crystal; space group; case; theory; remark; εzz (z normal to the (001) plane) [%]
CuGaSi; P4/nmm; (001) in-plane biaxial strain of -1.5%; GGA-PBE; -; 2.487
HfNbCN; P4/mmm; (001) in-plane biaxial strain of +1.5%; GGA-PBEsol; -; -0.633
InNaO; P4/mmm; +1.5% biaxial strain in the (001) plane; GGA-PBE; -; -0.267
D023 zirconium trialuminide; -; (001) in-plane biaxial strain of +4.5%; r²SCAN; -; -2.028
CoNiGeSi; Pmn21; (001) in-plane biaxial strain of -3.6%; GGA-PBE; -; 3.834
Fe2IrPd; P4/mmm; (001) in-plane biaxial strain of -0.8%; GGA-PBE; -; 0.868
Ruddlesden–Popper Sr2FeO3F; -; (001) in-plane biaxial strain of +0.5%; GGA-PBE; -; -0.369
Y2GeMoS8; I-4m2; (001) in-plane biaxial strain of -1%; GGA-PBEsol; -; 0.606
Cs3BrI2; I4/mmm; (001) in-plane biaxial strain of -1.5%; GGA-PBEsol; -; 0.319
In2AsSb; P-4m2; +2% biaxial strain in the (001) plane; GGA-PBEsol; -; -2.376
anatase hafnium oxide; -; (001) in-plane biaxial strain of -1%; GGA-PBE; -; 1.277
MgTaNbO6; P42nm; (001) in-plane biaxial strain of +2.25%; GGA-PBEsol; -; -1.268
rutile titanium dioxide; P42/mnm; (001) in-plane biaxial strain of +1.5%; GGA-PBEsol; -; -0.904
Ti2MnFe; P4/mmm; (001) in-plane biaxial strain of +0.75%; GGA-PBE; -; -0.423
MgLuIn3Tl3; P-4m2; (001) in-plane biaxial strain of +1%; GGA-PBEsol; -; -1.690
CuAu-ordered GaAs0.5Sb0.5; P-4m2; (001) in-plane biaxial strain of -1.2%; r²SCAN; -; 1.010
Fe13Mn3; P4/mmm; (001) in-plane biaxial strain of -0.75%; GGA-PBEsol; -; 0.878
Gd2SiMoO8; I-4; (001) in-plane biaxial strain of +1.5%; GGA-PBEsol; -; -1.256
Cd3SeTe2; I-4m2; (001) in-plane biaxial strain of -1.6%; GGA-PBEsol; -; 2.237
Cu2PbGeS4; I-4; (001) in-plane biaxial strain of +1.2%; r²SCAN; -; -1.692
TiW4Ru5; P4/mmm; (001) in-plane biaxial strain of +1.6%; r²SCAN; -; -1.620
InGa2Al2As5; I-4m2; (001) in-plane biaxial strain of +1%; GGA-PBEsol; -; -1.002
Ag2Cu2Al; I4mm; -1.6% biaxial strain in the (001) plane; GGA-PBEsol; -; 2.902
TaNbAl6; P4/mmm; -0.5% biaxial strain in the (001) plane; GGA-PBEsol; -; 0.191
IrCo2Cu2Al10; P4mm; (001) in-plane biaxial strain of +2%; GGA-PBEsol; doubtful; -1.071
ordered Si0.25Ge0.75; P-4m2; (001) in-plane biaxial strain of +1.2%; GGA-PBEsol; -; -0.968
Ba2TiSnO6; P4/mmm; (001) in-plane biaxial strain of -2%; GGA-PBE; -; 1.510
ordered Mg0.5Hg0.5S; P-4m2; (001) in-plane biaxial strain of -2.4%; GGA-PBEsol; -; 3.720
Fe3Ni2; P4/mmm; +2% biaxial strain in the (001) plane; GGA-PBEsol; -; -1.956
CoNiSi4; P4/mmm; +1% biaxial strain in the (001) plane; GGA-PBEsol; -; -1.104
EuGa4; I4/mmm; +3% biaxial strain in the (001) plane; GGA-PBE; -; -2.528
La2AgZnSb4; P-4m2; (001) in-plane biaxial strain of -2%; r²SCAN; -; 2.140